Computed values

| Compound | Symmetry | System | Functional | Remark | Isotropic ¹¹⁵In hyperfine coupling a [MHz] | Axial ¹¹⁵In hyperfine coupling b (A∥ = a + 2b) [MHz] |
|---|---|---|---|---|---|---|
| bixbyite In2O3 | Ia-3, No. 206 | V(O)-C(O) complex, charge +1, spin 1/2, about C1 symmetry, nucleus: In with 1 C at 2.11 Å and 4 O at 2.11 to 2.26 Å, 2.11 Å from the atom with the most spin | DD-PBE0 on HSE06 geometries | this charge is never the stable one; the isotropic part lacks core polarization | -317 | 4.68 |
| zinc-blende InP | F-43m | vacancy of In next to a vacancy of P, charge +1, spin 1/2, about Cs symmetry, nucleus: In with 4 P at 2.52 to 2.62 Å, 6.36 Å from the atom with the most spin, mean of 2 alike | r²SCAN on HSE06 geometries | the isotropic part lacks core polarization; in a test radical the isotropic part was over 25% off the all-electron value | 38.5 | 4.96 |
| InGaZnO4 | P2/m, No. 10 | Zn(Ga)-Ga(Zn) complex, Ga and Zn ordered in rows, charge +1, spin 1/2, about C1 symmetry, nucleus: In with 6 O at 2.15 to 2.21 Å, 4.68 Å from the atom with the most spin | PBEsol on HSE06 geometries | the isotropic part lacks core polarization | -17.5 | 0.67 |